low-density amorphous InGaZnO$_{4}$ (4.75 g/cm³), O atom (bonded to 2 In and 1 Ga; 2.82 Å from the defect) at an O vacancy holding one H (charge -1; as H on metal; the missing O was bonded to 2 In and 1 Ga; nearest metals Ga at 1.6 Å, In at 2.3 Å, Ga at 3.3 Å, In at 3.6 Å and In at 3.7 Å) by HSE06 on r²SCAN geometries (remark: such values missed their lab check; a learned potential made the glass; metals trap two of the electrons, and in HSE06 such forms are almost never as stable as charge +1) -> nuclear quadrupole coupling constant C_Q of ¹⁷O 5.41 MHz